We ran r2SCANh on Cs2RbHf3Ge3SbO16 in Cmc21 and found that its volume is 20.9 Å³ per atom.
When monoclinic LaTaO4 is calculated with DFT (r2SCAN), the magnetic moment is 0.00 μB per atom.
When NaBeB3O6 in Pna21 is calculated with hybrid DFT (HSE06), the calculated band gap is 7.18 eV.
When CuBeAuSiTe4 in I-4 is calculated with HSE06+D3, the calculated least direct gap is 1.60 eV, the density is 6.73 g/cm³ and the energy above competing phases is 23 meV/atom.